PBEsol + Landauer transport gives the Si-doped Σ17(530)[001] symmetric tilt grain boundary in bcc Mo (on Mo sites, solute coverage 1.15 atoms/nm²) (remark: the same calculation in r2SCAN missed its lab check on pure metals' clean boundaries; the solute changed the boundary's structure; may not be converged) a Δγ_GB (specific resistance change from the clean GB) of 0.010 fΩ m², an area-normalized resistance of 0.821 fΩ m², a mean electron reflection probability of 50.4 % and a Landauer conductance divided by cross-sectional area of 0.6137 ×10¹⁵ S/m².
LAK + Landauer transport gives Zn at the Σ5 (210)[001] symmetric tilt grain boundary of Cu (fcc) (on Cu sites, solute coverage 3.5 atoms/nm²) (remark: the same calculation in r2SCAN missed its lab check on pure metals' clean boundaries; may not be converged) a Δγ_GB (specific resistance change from the clean GB) of -0.013 fΩ m², an area-normalized resistance of 0.132 fΩ m², a mean electron reflection probability of 13.2 % and a Landauer conductance divided by cross-sectional area of 1.002 ×10¹⁵ S/m².
PBEsol + Landauer transport predicts that O in the asymmetric (8 -9 1 5)/(4 -3 -1 -15) boundary of a 86°-misoriented hcp Ru bicrystal (lowest-energy solute arrangement identified, 1.93 per nm²) (remark: the same calculation in r2SCAN missed its lab check on pure metals' clean boundaries; the solute changed the boundary's structure) has a Δγ_GB (specific resistance change from the clean GB) of 0.021 fΩ m², an area-normalized resistance of 0.836 fΩ m², an average probability that an electron coming from the (8 -9 1 5) grain is reflected of 54.8 %, an average probability that an electron coming from the (4 -3 -1 -15) grain is reflected of 60.6 % and a Landauer conductance divided by cross-sectional area of 0.6901 ×10¹⁵ S/m².
LAK + Landauer transport gives C at the Σ9 (221)[1-10] symmetric tilt grain boundary in fcc Ir (interstitial, 1.13 solute atoms per nm²) (remark: the same calculation in r2SCAN missed its lab check on pure metals' clean boundaries; may not be converged) a Δγ_GB (specific resistance change from the clean GB) of 0.036 fΩ m², an area-normalized resistance of 0.711 fΩ m², a mean electron reflection probability of 57.8 % and a Landauer conductance divided by cross-sectional area of 0.8133 ×10¹⁵ S/m².